Computed values

Calculations on the etch step H2O2(g) → H2O (near the surface, with no covalent bond to it) + O (on the site's own Si and its neighbour Si), with the surface's Si-Si (the named bond) parted (the first reaction of H2O2 near the Si-Si chain bond of (*Si)(*SiH)Si(OH)2; once the site has reacted with 1 H2O) on H/Si(110) at a coverage of one H on every top-layer Si atom (simulation cell of 1.25 nm²) with HSE06-D3(BJ)//r²SCAN+rVV10 with a CCSD(T) cluster correction (remark: not checked against measurements) yield an adsorption energy of the pre-reaction complex (negative if exothermic) of -0.52 eV and a product energy minus the sum of the isolated reactant energies of -5.75 eV. Calculations on the reaction O-W(NtBu)2(NMe2)* + H2 → O-WH(NtBu)2* + HNMe2 (co-reactant's ligand exchange; following O-H* + W(NtBu)2(NMe2)2 → O-W(NtBu)2(NMe2)* + HNMe2; the grafted W is bonded to one O of the surface) on (101) face of α-cristobalite (SiO₂) bearing 4.9 single silanols (≡Si–OH) per square nanometre (in-plane supercell area of 1.63 nm²) with rev-vdW-DF2//r²SCAN+rVV10 (remark: not checked against measurements) yield an energy of adsorption of the unreacted species (exothermic taken as negative) of -0.09 eV, a ΔE_rxn (separated reactants → separated products) of 0.95 eV, an energy of reaction ΔEr at the most favourable site studied (reactants and products both separated) of 0.85 eV, a reaction energy from isolated reactants to adsorbed products (before desorption) of -0.21 eV and a desorption energy of the gas-phase product of 1.16 eV. Calculations on the reaction HfCl4 → HfCl3* + Cl* (dissociative adsorption) on unpassivated a-HfO₂ surface (in-plane supercell area of 1.19 nm²) with rev-vdW-DF2//r²SCAN+rVV10 (remark: not checked against measurements; includes a rearrangement of the surface; one patch of a glass that a learned potential made) yield an energy of adsorption of the unreacted species (exothermic taken as negative) of -3.01 eV. Calculations on the ligand transfer F* + Ga(CH3)3 → CH3* + GaF(CH3)2, which hands CH3 to a top Al atom (originally bonded to 6 F) on alpha-AlF₃ (011̄2), 6-fold coordinated site (surface area of 1.92 nm² per cell) with rev-vdW-DF2//r²SCAN+rVV10 (remark: not checked against measurements) yield an adsorption energy of the unreacted molecule (negative = exothermic) of -1.21 eV, a ΔE_rxn (separated reactants → separated products) of 0.65 eV, a reaction energy from the separated reactants to the adsorbed products, before desorption of -1.38 eV and a product desorption energy of 2.03 eV. Calculations on the etch step (*Ge)GeCl3 + Cl(g) → *Ge• + GeCl4(g) (Cl• breaking the last Ge-Ge back bond; once the site has reacted with 2 HCl) on Ge(111):H with one H per top Ge (surface area of 1.25 nm² per cell) with RPBE//r²SCAN+rVV10 (remark: not checked against measurements; without the halogen atom's spin-orbit coupling) yield an adsorption energy of the unreacted molecule (negative = exothermic) of -0.27 eV. Calculations on the ligand transfer O* + NbF5 → O-NbF4* + F*, which hands F to a top Sn atom (originally bonded to 5 O) on bare rutile SnO2(110) (1.29 nm² cell) with HSE06-D3(BJ)//r²SCAN+rVV10 (remark: not checked against measurements; sensitive to the slab's thickness) yield an adsorption energy of the unreacted molecule (negative = exothermic) of -2.35 eV. With HSE06-D3(BJ)//r²SCAN+rVV10, we obtain for the etch step F2(g) → F (on 1 O) + F (on 1 Ti) (F2 breaking its F-F bond) on bare (101) surface of anatase TiO₂ (simulation cell of 1.16 nm²) (remark: not checked against measurements) an adsorption energy of the pre-reaction complex (negative if exothermic) of -0.09 eV and a product energy minus the sum of the isolated reactant energies of -1.93 eV. Calculations on the etch step *GaCl + *O + HCl(g) → *GaCl-Cl + *O-H (HCl splitting its H-Cl bond; once the site has reacted with 1 HCl) on unpassivated surface of amorphous InGaZnO₄ (initial-state d(Ga–O) = 1.82, 1.85, 1.87 Å, d(Ga–Cl) = 2.14 Å, 1.16 nm² surface cell) with RPBE//r²SCAN+rVV10 (remark: not checked against measurements; one patch of a glass that a learned potential made) yield an adsorption energy of the pre-reaction complex (negative if exothermic) of -0.25 eV.